[DFT-r2SCAN] NbPd6Al (P4/mmm): mean Bader basin volume V_Bader of Nb = 12.5 Å³, mean Bader basin volume V_Bader of Pd = 16.4 Å³, mean Bader basin volume V_Bader of Al = 8.1 Å³
[DFT-r2SCAN] Y2RuIrGe2 (#26): mean Bader basin volume V_Bader of Y = 14.8 Å³, mean Bader basin volume V_Bader of Ru = 21.5 Å³, mean Bader basin volume V_Bader of Ir = 24.4 Å³, mean Bader basin volume V_Bader of Ge = 18.2 Å³
[DFT-r2SCAN] CeMnH5 (#63): mean Bader basin volume V_Bader of Ce = 18.1 Å³, mean Bader basin volume V_Bader of Mn = 10.6 Å³, mean Bader basin volume V_Bader of H = 6.2 Å³
[DFT-r2SCAN] Mn2CoB2 (#127): mean Bader basin volume V_Bader of Mn = 8.9 Å³, mean Bader basin volume V_Bader of Co = 10.5 Å³, mean Bader basin volume V_Bader of B = 8.6 Å³
[DFT-r2SCAN] full-Heusler Ru2CrSi: mean Bader basin volume V_Bader of Ru = 15.5 Å³, mean Bader basin volume V_Bader of Cr = 8.9 Å³, mean Bader basin volume V_Bader of Si = 10.8 Å³
[DFT-r2SCAN] NaLi2MnH6 (#146): mean Bader basin volume V_Bader of Na = 9.2 Å³, mean Bader basin volume V_Bader of Li = 3.5 Å³, mean Bader basin volume V_Bader of Mn = 11.8 Å³, mean Bader basin volume V_Bader of H = 10.3 Å³
[r2SCAN+rVV10] La6Ge2SeS3 (#12): mean Bader basin volume V_Bader of La = 23.3 Å³, mean Bader basin volume V_Bader of Ge = 35.2 Å³, mean Bader basin volume V_Bader of Se = 32.9 Å³, mean Bader basin volume V_Bader of S = 29.8 Å³
[DFT-r2SCAN] AuGe2 (#58): mean Bader basin volume V_Bader of Au = 22.8 Å³, mean Bader basin volume V_Bader of Ge = 18.4 Å³
[DFT-r2SCAN] Mg3Ni2Ga9 (#71): mean Bader basin volume V_Bader of Mg = 6.5 Å³, mean Bader basin volume V_Bader of Ni = 15.3 Å³, mean Bader basin volume V_Bader of Ga = 19.5 Å³
[r2SCAN+rVV10] Rb3LaBr6 (#14): mean Bader basin volume V_Bader of Rb = 29.5 Å³, mean Bader basin volume V_Bader of La = 21.6 Å³, mean Bader basin volume V_Bader of Br = 46.1 Å³
[DFT-r2SCAN] ZrPd3Ge2 (#26): mean Bader basin volume V_Bader of Zr = 13.8 Å³, mean Bader basin volume V_Bader of Pd = 18.0 Å³, mean Bader basin volume V_Bader of Ge = 15.5 Å³
[DFT-r2SCAN] Mg2Pd3Sb2 (#160): mean Bader basin volume V_Bader of Mg = 6.1 Å³, mean Bader basin volume V_Bader of Pd = 22.1 Å³, mean Bader basin volume V_Bader of Sb = 26.4 Å³
[r2SCAN+rVV10] BeSO4·4H2O (#120): mean Bader basin volume V_Bader of Be = 1.3 Å³, mean Bader basin volume V_Bader of H = 1.5 Å³, mean Bader basin volume V_Bader of S = 3.6 Å³, mean Bader basin volume V_Bader of O = 18.2 Å³
[DFT-r2SCAN] KYP4O12 (potassium yttrium polyphosphate) (#15): mean Bader basin volume V_Bader of K = 20.6 Å³, mean Bader basin volume V_Bader of Y = 12.1 Å³, mean Bader basin volume V_Bader of P = 2.8 Å³, mean Bader basin volume V_Bader of O = 15.9 Å³
[DFT-r2SCAN] Zr4AgIn (Cmmm): mean Bader basin volume V_Bader of Zr = 20.2 Å³, mean Bader basin volume V_Bader of Ag = 24.3 Å³, mean Bader basin volume V_Bader of In = 25.7 Å³
[DFT-r2SCAN] MnCuSb2 (#164): mean Bader basin volume V_Bader of Mn = 13.0 Å³, mean Bader basin volume V_Bader of Cu = 14.1 Å³, mean Bader basin volume V_Bader of Sb = 26.9 Å³